Calculated properties

According to AM05, MgCd₃SeTe₃ (Cm, monoclinic) has a mean electron effective mass of 0.09 electron masses.